Calculated properties

Ga41Mo8 [R-3]
functional: revTPSS
magnetization M: 0.00 Bohr magnetons per atom